Calculated properties

bare, unpassivated (0001) surface of the α polymorph of Al2O3, O atom (bonded to C and Ti, and to Al of the surface; one of 3 alike) of intact adsorbed Ti(OiPr)4, surface coverage 0.73 nm⁻² | PBEsol ΔSCF on r²SCAN+rVV10 geometries (remark: not checked against measurements) | core-level O 1s binding-energy shift (relative to O bonded to C and Ti in gaseous Ti(OiPr)4): 0.57 eV
sigma-5 (210)[001] symmetric tilt grain boundary in fcc Cu with Sc impurity, Γ = 1/0.86 atoms/nm² | r²SCAN (remark: not checked against measurements) | E(solute at its as-cleaved free-surface site) − E(solute on a substitutional site in bulk Cu): -0.59 eV
first intermediate in the aqueous cleavage of the Si-N bond of Si(NH2)2F-NHSiH3 (a cluster model of silicon nitride) by water (helped by NH4⁺), 3 further explicit waters, etchant at 1 mol/L, associative path; at this point: adduct | ωB97M-V/SMD//B3LYP-D4 | WBI of the Si–N bond to the leaving group: 0.76 | net atomic charge of the silicon centre from intrinsic atomic orbitals: 1.80 e | IAO charge on the leaving N: -1.19 e | Wiberg bond order of the new Si–O bond: 0.36
coherently strained Pt on Hf(0001) | rev-vdW-DF2 (remark: the same calculation in r2SCAN+rVV10 missed its lab check on wetting; the program warned about an electronic state) | mean adatom binding energy in the first ML, gas-phase atom reference (positive = bound): 7.19 eV
NH2/NH-terminated amorphous Si3N4 (4.3 NH2/nm², 4.3 NH/nm²), MoCl5 adsorbed on a full inhibitor layer of pinacolborane (bound by HBpin + H* → BC6H12O2* + H2; 1.7 per nm²), surface cell area 1.16 nm² | optB88-vdW//r²SCAN+rVV10 (remark: not checked against measurements; one patch of a glass that a learned potential made; the slab has a lower form) | E_ads of the molecule (negative = bound): -1.10 eV
gas-phase reaction Hf(CH3O)(MeCp)2(CH3) → Hf(MeCp)2(CH3) + CH3O | r²SCAN-D4//PBE0-D3(BJ) (remark: not checked against measurements) | reaction enthalpy at 298 K: 425.3 kJ mol⁻¹
amorphous Ga-Zn mixed oxide with a molar Ga-to-Zn ratio of 1:1, O atom (bonded to 1 Ga and 2 Zn; 2.37 Å from the defect) at an O vacancy holding one H (charge +1; as H on metal; the missing O was bonded to 2 Ga and 2 Zn; nearest metals Zn at 1.8 Å, Zn at 2.0 Å, Ga at 2.5 Å, Zn at 3.0 Å and Ga at 3.0 Å) | r²SCAN (remark: such values missed their lab check; a learned potential made the glass) | ¹⁷O C_Q: 5.71 MHz | asymmetry parameter η of the electric field gradient tensor: 0.40
Au 6-mer on clean Si(100) reconstructed p(2×2) with buckled dimers, putative global minimum, unreacted with the surface | PBEsol (remark: the same calculation in r2SCAN+rVV10 missed its lab check; may include a change of the surface itself; a larger cell may hold a lower, longer shape; rests on an intact structure that is metastable against reacting with the surface) | per-atom dissociation energy of the supported cluster into isolated adatoms: 0.20 eV | E_detach (one atom to an isolated adatom): 0.23 eV
cell of 16 MgO formula units in the NaCl structure with 1 Be substituting for Mg, (111) film clamped to the lattice of VN, space group Cm, pseudocubic axes a ≤ b ≤ c | LDA (remark: the same calculation in PBEsol on the r2SCAN+rVV10 structure missed its lab check) | electronic contribution to the permittivity along a: 3.10 | high-frequency dielectric constant along b: 3.10 | high-frequency dielectric constant along c: 3.11
ordered Sc0.125Al0.875N in Cm, Ru_Al, ordered alloy, Wyckoff position 2a, coordinated by 4 N at an average distance of 1.91 Å | DD-RSH-CAM | PL band width W(300 K) for hole capture by the 0 state: 0.64 eV
a free-standing (100) film of 6 cation layers cut from brookite (Pbca) TiO2, indexed on a 9.2 × 5.4 × 5.1 Å cell, with 1 × (O replaced by NH) on each face per 28 Å² cell | one-shot HSE06 on r²SCAN+rVV10 orbitals and geometries (remark: this method missed its lab check; sensitive to the arrangement of H; the k-mesh can miss a band edge) | E_vac − E_VBM(bulk) averaged over both surfaces: 7.67 eV
rutile GeO2 in P42/mnm, C on O's site | HSE06 (remark: a further charge may be stable) | upper limit of the stable charge-state range: 0.00 e | minimum stable charge state: -1 e
zinc blende AlN with Yb on 33.3% of the cation sites, stress-free, one quasi-random Al32Yb16N48 cell | LDA (remark: the same calculation in HSE06 missed its lab check; 4f levels left out) | computed electronic band gap (counting any defect levels): 2.68 eV
interstitial H in non-crystalline In2O3, average over sites | HISS (remark: a learned potential made the glass; leaves out levels buried in the valence band, so may be too shallow) | filled H KS level vs. CBM, -1 charge state: -2.33 eV
ferroelectric orthorhombic hafnium(IV) oxide, interstitial molybdenum (Mo_i) diffusion, path: the lowest for long-range travel along one line, charge +2 | r²SCAN (remark: a change of spin could lower the barrier; not checked against measurements) | diffusion energy barrier: 2.98 eV
Si2N2O in Cmc21, N on O's site next to a vacancy of O, charge 0, spin 1/2, about Cs symmetry, nucleus: O with 2 Si at 1.63 Å, 5.17 Å from the atom with the most spin, mean of 2 alike | DD-PBE0 on HSE06 geometries | isotropic part of the ¹⁷O hyperfine tensor: -2.19 MHz | ¹⁷O anisotropic HFCC A_aniso (A∥ = A_iso + 2A_aniso): -0.36 MHz | ¹⁷O quadrupolar coupling constant CQ: -5.52 MHz | local spin population from Voronoi analysis: 0.002 electrons
ferroelectric o-phase (Pca21) Hf0.5Zr0.5O2 (001) layer between two grounded Ti-terminated TiB2 (0001) contacts, tFE = 8 cation layers, ordered alloy, TiB2 (AlB2 type) strained to match the FE, single domain, abrupt electrode/FE interfaces, P = 0 for cubic fluorite | r²SCAN+rVV10 (remark: the same calculation in HSE06 missed its lab check; a band edge is near the Fermi level in r2SCAN+rVV10, so carriers may spill into the film) | n-type Schottky barrier with polarisation pointing away from the interface: 0.79 eV | electron SBH at the interface on the head side of the polarization vector: 0.20 eV | hole barrier height for polarization directed away from the interface: 3.79 eV | hole barrier height for polarization directed toward the interface: 4.39 eV
Mg and Ti co-doped wurtzite GaN (16.7% and 16.7% of cation sites, respectively), (0001) layer biaxially strained by -2%, one Ga32Mg8Ti8N48 quasirandom cell, no configurational averaging | LDA (remark: the same calculation in r2SCAN+rVV10 missed its lab check) | in-plane optical dielectric constant (perpendicular to c): 6.16 | high-frequency dielectric constant parallel to the c axis: 6.49
XeF2 on a Si0.5Ge0.5(100) slab with Si-bound OH and Ge-bound H on each dimer, on alternating sides of the row, coverage 0.82 × 10¹⁴ cm⁻², molecular state | RPBE-D3//r²SCAN+rVV10 (remark: not checked against measurements; one random arrangement of the alloy; at best metastable, as a reacted form is lower in r2SCAN+rVV10) | adsorption energy E_ads (negative = exothermic): -0.30 eV
cleavage of bromine from surface-bound SiBr3I, with SiBr2I and Br both staying adsorbed, on tetragonal MoSi2(112) terminated by silicon | RPBE//rev-vdW-DF2 (remark: the top lies below the separated reactants or products) | apparent activation energy relative to the gas-phase reactant: 0.17 eV
gaseous GaMeBr2, name: dibromo(methyl)gallium | binary-encounter-Bethe (BEB) theory on Hartree-Fock orbitals with an ωB97M-V threshold (remark: not checked against measurements) | maximum total electron ionization cross section σ_max: 13.6 Å² | electron energy E_max at peak ionization cross section: 66 eV
the gas-phase dissociative ionization e⁻ + WHF2 → WHF⁺ + F + 2 e⁻ | r²SCAN-D4//ωB97X-D3(BJ) (remark: not checked against measurements; a ground state's spin is unsure) | minimum energy thermochemically required for the reaction at 0 K: 14.23 eV
a-InGaZnO4 (low density, 5.24 g/cc), In atom (bonded to 5 O; 2.24 Å from the defect) at an O vacancy (charge +2; the missing O was bonded to 1 In, 1 Ga and 1 Zn; nearest metals In at 2.2 Å, Zn at 2.7 Å, Ga at 2.8 Å, Zn at 3.0 Å and Zn at 3.2 Å) | r²SCAN (remark: not checked against measurements; a learned potential made the glass; without the cell's charged background, about 0.2 eV higher per unit of positive charge; with the core hole its sign may differ) | In 1s binding energy shift in the initial-state approximation, relative to the In mean in the pristine film: 0.56 eV | In 1s binding energy shift in the initial-state approximation, relative to the same atom without the defect: 0.70 eV
the aqueous reaction HF + Si(OH)4 → H2O + SiF(OH)3, undissociated molecules at 1 mol/L in pure water, no explicit solvent | ωB97M-V/C-PCM//B3LYP-D4 (remark: checked against only a few measurements) | reaction free energy at 25 °C: -31.8 kJ mol⁻¹
aqueous conversion of [MoO(OH)5]²⁻ (distorted octahedral, doublet) to [MoO2(OH)3]²⁻ (trigonal bipyramidal, doublet), mass-balanced with liquid-phase water | ωB97M-V/SMD//B3LYP-D4 with no outer waters (remark: not checked against measurements) | standard-state Gibbs free energy change (25 °C): -10.0 kJ mol⁻¹
a regular Ga-O bond near the interface of amorphous Al2O3 on β-Ga2O3(-201), 1.8 Å into the β-Ga2O3 from interface 1, total charge 0, reaction: Ga-O + H2 → Ga-H + H-O | RPBE (remark: one path at one site in one model; an end point may not be fully relaxed; the products have a lower arrangement; not checked against measurements) | activation energy for the reverse reaction, Ea,r: 0.18 eV
the aqueous conversion of [MoF3(OH)2(H2O)]⁻ (distorted octahedral, triplet) to [MoF3(OH)2]⁻ (trigonal bipyramidal, triplet), balanced by liquid water | r²SCAN-D4/SMD//B3LYP-D4 with no outer waters (remark: not checked against measurements) | standard-state Gibbs free energy change (25 °C): 5.7 kJ mol⁻¹
shorted FeCAP made of (111)-oriented Pca21 Hf0.5Zr0.5O2 and Ru(0001) electrodes, 6 cation planes thick, ordered alloy, hcp Ru strained to fit the film, abrupt single-domain model, polarization counted from cubic fluorite, with Si in place of all the outermost cations at its top interface, polarized toward the top interface | LDA on r²SCAN+rVV10 geometries (remark: not checked against measurements; the film became distorted at an interface) | n-type Schottky barrier shift at the top interface with respect to the stoichiometric case: 0.25 eV
MoCp(CO)2(NO) adsorbed on Mo(321) | r²SCAN+rVV10//rev-vdW-DF2 (remark: the same calculation in rev-vdW-DF2 missed its lab check) | E_ads (negative if bound): -7.08 eV | energy of formation from Mo(s), CH4(g), H2O(g), NH3(g) and H2(g): 6.36 eV
amorphous In-Ga-Zn oxide (In:Ga:Zn = 1:2:1), In atom (with a share of the trapped electrons; neighbours O at 2.15, 2.15 and 2.15 Å; nearest metal Ga at 2.67 Å; 2.5 Å from the defect) at interstitial H (charge -1; as a hydroxyl; nearest metals Ga at 2.4 Å, In at 2.5 Å, Ga at 3.0 Å, In at 3.3 Å and Ga at 3.3 Å) | HSE06 on r²SCAN geometries (remark: such values missed their lab check, which had only other elements; a learned potential made the glass; metals trap two of the electrons, and in HSE06 such forms are almost never as stable as charge +1; includes a lasting rearrangement of the glass; the sign means little, as η is near 1) | ¹¹⁵In quadrupole coupling C_Q (eQV_zz/h): -383 MHz | asymmetry parameter η of the electric field gradient tensor: 0.93
gas-phase reaction [ZnFCl]2 → 2 ZnFCl | CCSD(T)//PBE0-D3(BJ) (remark: not checked against measurements) | ΔH_diss(298 K): 145.3 kJ mol⁻¹
Ge(110) with H termination away from the reaction site, reaction SiH3* → SiH* + H2(g) (elimination from an adsorbed fragment; the group's H leaves with one of its own H atoms) at two bonded surface atoms (Ge-SiH3 and Ge-H), 1.36 nm² supercell | ωB97M-V//r²SCAN+rVV10 (remark: not checked against measurements; the saddle covers only part of the step) | activation energy Ea: 2.28 eV | Ea,rev (from adsorbed products): 0.16 eV